Simulation summary

Si2CN4 (Aea2), Pd on C's site by r²SCAN (remark: this charge state isn't settled) => shortest Pd–N separation, defect charge -1 1.77 Å, Pd dopant offset from the lattice site at q = -1 0.44 Å, shortest Pd–N separation, defect charge -2 1.80 Å, Pd dopant offset from the lattice site at q = -2 0.57 Å, shortest Pd–N separation, defect charge -3 1.99 Å, Pd dopant offset from the lattice site at q = -3 0.84 Å